With r2SCAN+rVV10, we obtain for a gain peak (mostly the O-H stretch of hydrogen-bonded OH bonded to Si) in the infrared difference spectrum (after less before, reacting groups only, field normal to the surface, 20 cm-1 line width) of the step O-H* + HfCl4 → O-HfCl3* + HCl on α-quartz SiO2(10-10) with 7.6 vicinal silanols per nm² (1.3 nm² cell) (remark: such values missed their lab check in r2SCAN+rVV10; the product may have lower forms) an ω_harm of 3477 1/cm.